Computed values

r2SCAN+U+rVV10 shifted to the HSE06 gap predicts that trigonal K₃SrMn₂Cl₉ in P-3m1 has a refractive index at 589 nm (E ⊥ c) of 1.69 and a refractive index along the c axis at 589 nm of 1.70.
r2SCAN shifted to the HSE06 gap+SOC gives trigonal Rb₂PtC₂ in P-3m1 a refractive index at 589 nm (E ⊥ c) of 2.07 and a refractive index along the c axis at 589 nm of 4.90.
r2SCAN shifted to the HSE06 gap predicts that orthorhombic Sr₂Al₆O₁₁ in Pnnm has an a-axis refractive index at 589 nm of 1.68, a real part of the refractive index for E ∥ b at 589 nm of 1.69 and a refractive index along the c axis at 589 nm of 1.68.
r2SCAN shifted to the HSE06 gap predicts that Ra3RhO6 in C2/m has a real part of the refractive index for E ∥ b at 589 nm of 3.36, a n at 589 nm along the indicatrix axis 24° from the crystallographic c axis of 3.44 and a refractive index at 589 nm in a direction 57° from the a axis of 4.00.